a-InGaZnO₄ (low density, 5.53 g/cc), Zn atom (bonded to 4 O; 2.48 Å from the defect) at an O vacancy holding one H (charge +1; as H on metal; the missing O was bonded to 1 Ga and 2 Zn; nearest metals Zn at 2.1 Å, Ga at 2.2 Å, Zn at 2.5 Å, Zn at 3.3 Å and Ga at 3.8 Å) by LAK on r²SCAN geometries (remark: such values missed their lab check; a learned potential made the glass; includes a lasting rearrangement of the glass) -> QCC C_Q for Zn-67 -26.2 MHz